r²SCAN predicts that PdPtY in Cmcm, No. 63 has a Vzz(Y) of -5.17 ×10²¹ V/m², an Y quadrupolar asymmetry parameter ηQ of 0.17, a Vzz(Pd) of -13.8 ×10²¹ V/m², a Pd quadrupolar asymmetry parameter ηQ of 0.97, a Pd quadrupolar coupling constant CQ (absolute value) of 221 MHz and a highest zero-field quadrupole resonance frequency of the Pd nuclei of 58.7 MHz.
HSE predicts that K₃Pr₃S₈Zr in R3̄m, No. 166 (remark: 4f levels left out) has a theoretical VBM–CBM gap of 2.70 eV.
r2SCAN+rVV10 gives CsNa₂P in Pmmn, No. 59 a c-axis electron effective mass of 0.16 m_e, an electron mass parallel to the a-axis of 0.19 m_e and an electron effective mass along the b axis of 0.22 m_e.
HSE gives TaSbSe4 in C2/m a theoretical VBM–CBM gap of 0.00 eV.
r2SCAN+rVV10 gives NH₄C₂HO₄ in P2₁/c, No. 14 a dNN(H–N) of 1.02 angstrom, a dNN(H–O) of 1.03 angstrom and a dNN(C–O) of 1.22 angstrom.
r²SCAN gives TiPd6Sb in P4/mmm a σ_abs/V for a small spherical nanoparticle in water at λ = 400–700 nm of 11 μm²/μm³ and a σ_abs/V for a small spherical nanoparticle in water at λ = 700–1350 nm of 2.7 μm²/μm³.
r2SCAN shifted to the HSE06 gap + SOC gives BiSF in Pnma a long-wavelength limit of the optical refractive index n∞ of 2.97, a high-frequency dielectric constant of 8.83, an optical constant n at 589 nm of 3.43, a Δn(λ → ∞) of 0.113, a 589 nm birefringence of 0.133 and a direct absorption edge (α = 1 μm⁻¹) of 2.30 eV.
r²SCAN gives Ni2Pd in Fd-3m a Ni atomic magnetic moment μ(Ni) of 0.77 μB and a Pd atomic magnetic moment μ(Pd) of 0.16 μB.
r²SCAN predicts that Y4Co4Ga in C2/m has a Vzz(Ga) of 7.54 ×10²¹ V/m², a Ga quadrupolar asymmetry parameter ηQ of 0.87, a Ga quadrupolar coupling constant CQ (absolute value) of 31.2 MHz and a highest zero-field quadrupole resonance frequency of the Ga nuclei of 17.4 MHz.
r2SCAN+rVV10 predicts that AuN₂Sr₄ in Cmcm, No. 63 has a Vzz(N) of 0.77 ×10²¹ V/m², a N quadrupolar asymmetry parameter ηQ of 0.15, a N quadrupolar coupling constant CQ (absolute value) of 0.382 MHz and a highest zero-field quadrupole resonance frequency of the N nuclei of 0.301 MHz.
r²SCAN gives SrPuO2Cl in P21/m an electron effective mass along the b axis of 1.8 m_e.
r²SCAN gives NbScZn₄ in F4̄3m, No. 216 an enthalpy of formation of -0.26 eV per atom.
r²SCAN predicts that AsCrPd₅ in P4/mmm, No. 123 has an As quadrupolar coupling constant CQ (absolute value) of 13.2 MHz and a highest zero-field quadrupole resonance frequency of the As nuclei of 6.60 MHz.
r²SCAN gives CrMoNiRu in Pmmm, No. 47 a reflectance at 450 nm of 66 %, a reflectance at 550 nm of 66 %, a reflectance at 633 nm of 67 % and a reflectance at 650 nm of 67 %.
r2SCAN+U gives AgCuNiF6 in P-31c an E_above_hull of 17 meV atom⁻¹ and a density of 4.98 g/cm^3.
r²SCAN gives CrGa₅Ru₆ in Cmmm, No. 65 a worst-axis resistivity scaling figure of merit ρ0 × λ of 12.1 ×10⁻¹⁶ Ω m² and a degree of spin polarization of the current of -22 %.